DFT (r2SCAN) gives hydrogen at an interstitial site in 4H-SiC (4H polytype, charge +1, Cs symmetry, local vibrational mode: the highest of 3, mainly a stretch of C-H) a mode kinetic energy fraction on the defect H of 0.92, a mode KE fraction on one C (1.11 Å from defect H) of 0.08 and a polar angle θ of the displacement relative to c (defect H) of 85 °.